revPBE predicts that cubic PbTiO₃ has a computed smallest direct gap of 1.636 eV.
PET-OMat-S (machine-learned potential) predicts that TaNbCN (P3m1) has an enthalpy of formation of -0.76 eV/atom.
DFT-PBEsol predicts that TaNbC (P3m1) ((0001) plane strained biaxially by -0.75%) has a density of states within about 0.2 eV of the Fermi energy of 0.296 states/eV per atom, a ΔE vs. the undeformed cell of 2.767 meV per atom and an average of the two in-plane principal stresses (tension taken as positive) of -4.178 GPa.
DFT-r2SCAN predicts that Pt2Ge3 (P-3m1) (remark: doubtful: it includes the strain energy of another functional's geometry) has an enthalpy of formation of -0.18 eV/atom.
DFT-PBEsol gives wurtzite ZnS (-3% uniaxial deformation along [112̄0]) a ΔE vs. the undeformed cell of 5.470 meV per atom and a σ (uniaxial, tension positive) of -2.951 GPa.
DFT-PBE predicts that RbLaTiNbO₆ (F4̄3m) has a density of states within about 0.2 eV of the Fermi energy of 0.220 states/eV per atom.
DFT-r2SCAN predicts that SnSiO₄ (P2) ((010) plane strained biaxially by +0.8%) has a direction-averaged hole mass m_h (harmonic mean) of 5.322 m₀.
DFT-PBEsol predicts that ZnHgAsBr (R3m) has a mass density of 6.519 g cm⁻³, a mean NN distance of 2.526 Å, an a of 4.167 Å, a c-axis length of 21.38 Å and an average Zn-site bond length (3 nearest neighbors) of 2.418 Å.
PBE0@PBE gives Lu₂GaAlO₆ (Cm) a computed bandgap energy of 4.78 eV.
MACE-MPA-0 (machine-learned potential) predicts that CdIn₂SnO₆ (P6̄m2) has a bulk modulus B_0 of 93 GPa.
DFT (LDA) predicts that PbSnSSe (P4/mmm) (remark: without LO-TO splitting) has a highest Γ-point phonon frequency of 118 cm^-1.
Experiment gives VB (CrB type, Cmcm) a density of 5.44 g/cm³ (pycnometry). DFT (LDA) gives VB (Fm3̄m) an a of 4.211 Å, a mass density of 5.494 g cm⁻³, a mean NN distance of 2.105 Å, a minimum first-shell distance around B of 2.105 Å and a longest B bond length in the first coordination shell of 2.105 Å.
r²SCAN+D3(BJ) gives 1T-TiSe₂ (P3̄m1) ((0001) plane strained biaxially by +2%) a lowest zone-center optical phonon frequency (negative if imaginary) of 126.9 cm^-1.
r²SCAN+D3(BJ) gives Sc₂InN₃ (P3̄m1) ((101̄0) plane strained biaxially by -2%) a computed bandgap energy of 1.13 eV.
DFT-PBEsol gives CaMnSe₃ (I4/m) (remark: not the ground state; doubtful: the cell's symmetry or starting geometry may have kept it from a lower structure) a net magnetization of 0.00 Bohr magnetons per atom.
DFT-PBE predicts that PtFeCo₃Ni₃ (P4mm) ((001) plane strained biaxially by -0.5%) has an a of 3.576 Å, a c-axis length of 7.263 Å, a mass density of 10.79 g cm⁻³, a mean NN distance of 2.508 Å, a minimum first-shell distance around Ni of 2.497 Å and a longest Ni bond length in the first coordination shell of 2.617 Å.
DFT-PBEsol gives Ni₂Si (Pnma) (+0.5% uniaxial deformation along [001]) a density of states within about 0.4 eV of the Fermi energy of 0.417 states/eV per atom, a ΔE vs. the undeformed cell of 0.161 meV per atom and a σ (uniaxial, tension positive) of 1.214 GPa.
DFT-PBE gives BaSrTi₂O₆ (P4/mmm) (+2% uniaxial deformation along [110]) (remark: doubtful) a direction-averaged hole mass m_h (harmonic mean) of 1.201 m₀.
DFT-r2SCAN predicts that Co3AlC (Pm-3m) (on the lattice of Co3SnC) has a density of states within about 0.2 eV of the Fermi energy of 0.348 states/eV per atom, a spin polarization near the Fermi level of 1.84 % and a maximum site-projected spin moment of 1.153 μB.
DFT (LDA) predicts that NbRu₂Al (P4/mmm) (shear strain of +4.5% between the [110] and [001] directions) has a density of states within about 0.2 eV of the Fermi energy of 0.320 states/eV per atom, an avg. Fermi velocity v_F of 4.384 10⁵ m/s, a ΔE vs. the undeformed cell of 9.787 meV per atom and a τ_shear of 4.926 GPa.
DFT-PBEsol gives Fe₃NiO₄ (Pmmm) ((001) plane strained biaxially by -2%) an a of 2.945 Å, a b-axis length of 4.145 Å, a c-axis length of 6.137 Å, a mass density of 6.434 g cm⁻³, a mean NN distance of 2.073 Å and a minimum first-shell distance around O of 2.072 Å.
MACE-MPA-0 (machine-learned potential) gives CrWVO₆ (P4̄2₁m) (remark: without LO-TO splitting) a highest Γ-point phonon frequency of 835 cm^-1.
DFT-PBE gives Sc₂TaNbO₈ (P2) (remark: doubtful) a direction-averaged hole mass m_h (harmonic mean) of 2.665 m₀.
DFT-PBEsol predicts that NaLiAs₂Se₄ (Cm) has a minimum first-shell distance around As of 2.332 Å and a longest As bond length in the first coordination shell of 2.796 Å.